Within LAK + Boltzmann transport with a constant relaxation time, CuPt7 in Fm-3m (geometry optimized at the r²SCAN level) (remark: the same calculation in r2SCAN missed its lab check on Hall coefficients for a constant mean free path; the mean Hall coefficient's sign depends on the scattering that is assumed) is found to have an ordinary RH at 295 K (low-field limit, negative if electron-like) of -0.794 ×10⁻¹⁰ m³/C. PtSrAs in P63/mmc (geometry optimized at the r²SCAN level) was studied in r²SCAN+SOC + Boltzmann transport with a constant relaxation time (remark: the same calculation in r2SCAN missed its lab check on Hall coefficients for a constant mean free path; so anisotropic that a polycrystal's value can lie far from the mean), where its ordinary RH at 295 K (H ∥ a, low-field limit, negative if electron-like) equals 3.08 ×10⁻¹⁰ m³/C, its low-field ordinary RH (295 K, H ∥ c) equals 5.33 ×10⁻¹⁰ m³/C and its ordinary ⟨RH⟩ (295 K, B → 0, orientation average) equals 3.83 ×10⁻¹⁰ m³/C. ZrAl3-type InPd3 in I4/mmm (geometry optimized at the r²SCAN level) was studied in HSE06 + Boltzmann transport with a constant relaxation time (remark: the same calculation in r2SCAN missed its lab check on Hall coefficients for a constant mean free path), where its ordinary RH at 295 K (H ∥ a, low-field limit, negative if electron-like) equals 9.03 ×10⁻¹⁰ m³/C, its low-field ordinary RH (295 K, H ∥ c) equals 2.00 ×10⁻¹⁰ m³/C and its ordinary ⟨RH⟩ (295 K, B → 0, orientation average) equals 6.68 ×10⁻¹⁰ m³/C. RuY3 in Pnma (r²SCAN geometry, c < a < b setting) was studied in r²SCAN+SOC + Boltzmann transport with a constant mean free path (remark: the same calculation in r2SCAN missed its lab check), where its ordinary RH at 295 K (H ∥ a, low-field limit, negative if electron-like) equals -5.73 ×10⁻¹⁰ m³/C, its low-field Hall coefficient R0 for H ∥ b at T = 295 K equals -8.74 ×10⁻¹⁰ m³/C, its low-field ordinary RH (295 K, H ∥ c) equals 4.95 ×10⁻¹⁰ m³/C and its ordinary ⟨RH⟩ (295 K, B → 0, orientation average) equals -3.17 ×10⁻¹⁰ m³/C. Within LAK + Boltzmann transport with a constant mean free path, AlY2 in Pnma (r2SCAN-relaxed structure, b < a < c) (remark: the same calculation in r2SCAN missed its lab check) is found to have an ordinary RH at 295 K (H ∥ a, low-field limit, negative if electron-like) of 0.197 ×10⁻¹⁰ m³/C, a low-field Hall coefficient R0 for H ∥ b at T = 295 K of 4.65 ×10⁻¹⁰ m³/C, a low-field ordinary RH (295 K, H ∥ c) of -9.69 ×10⁻¹⁰ m³/C and an ordinary ⟨RH⟩ (295 K, B → 0, orientation average) of -1.62 ×10⁻¹⁰ m³/C. Within PBEsol + Boltzmann transport with a constant relaxation time, PbCaLi in P-6m2 (geometry optimized at the r²SCAN level) (remark: the same calculation in r2SCAN missed its lab check on Hall coefficients for a constant mean free path) is found to have an ordinary RH at 295 K (H ∥ a, low-field limit, negative if electron-like) of 18.7 ×10⁻¹⁰ m³/C, a low-field ordinary RH (295 K, H ∥ c) of 18.9 ×10⁻¹⁰ m³/C and an ordinary ⟨RH⟩ (295 K, B → 0, orientation average) of 18.8 ×10⁻¹⁰ m³/C. Mg in I4/mmm (geometry optimized at the r²SCAN level) was studied in HSE06 + Boltzmann transport with a constant relaxation time (remark: the same calculation in r2SCAN missed its lab check on Hall coefficients for a constant mean free path; in the main functional it relaxed into a higher symmetry; the lattice has imaginary phonons at 295 K in one or more functionals), where its ordinary RH at 295 K (H ∥ a, low-field limit, negative if electron-like) equals -0.584 ×10⁻¹⁰ m³/C, its low-field ordinary RH (295 K, H ∥ c) equals -0.585 ×10⁻¹⁰ m³/C and its ordinary ⟨RH⟩ (295 K, B → 0, orientation average) equals -0.584 ×10⁻¹⁰ m³/C. Ru2LaP2 in I4/mmm (geometry optimized at the r²SCAN level) was studied in PBEsol + Boltzmann transport with a constant mean free path (remark: the same calculation in r2SCAN missed its lab check), where its ordinary RH at 295 K (H ∥ a, low-field limit, negative if electron-like) equals 1.06 ×10⁻¹⁰ m³/C, its low-field ordinary RH (295 K, H ∥ c) equals -2.55 ×10⁻¹⁰ m³/C and its ordinary ⟨RH⟩ (295 K, B → 0, orientation average) equals -0.146 ×10⁻¹⁰ m³/C.